DFT results

formula & space group & theory & minimum silicon–oxygen bond distance d_min [angstrom] & minimum calcium–oxygen bond distance d_min [angstrom] & minimum rubidium–oxygen bond distance d_min [angstrom] \\
\hline
Rb2Ca2Si3O9 & Pc & r2SCAN meta-GGA & 1.60 & 2.20 & 2.79 \\